crystal, symmetry, case, method, on-site force constant of As along the softest direction [eV/Å²], middle eigenvalue of the on-site force-constant matrix of As [eV/Å²], largest eigenvalue of the on-site force-constant matrix of As [eV/Å²]
beta-Si3N4, "P63/m, hexagonal", "arsenic-for-nitrogen substitution, 6h site of nitrogen, -2 charge state, off-site relaxed As", r2SCAN meta-GGA, 7.4, 21.4, 30.8
m-HfO2, -, "arsenic-for-hafnium substitution, defect charge of +1", r2SCAN meta-GGA, 23.6, 28.9, 32.5